Simulation summary

Within DD-PBE0, CsGeSbI6 in P312, trigonal is found to have a calculated smallest valence-to-conduction band gap at the same k-point of 3.538 eV. Mg2HfZrN4 in P2/m, monoclinic (+2% biaxial strain parallel to (001), zero out-of-plane strain) was studied in r2SCANh, where its calculated smallest valence-to-conduction band gap at the same k-point equals 2.155 eV.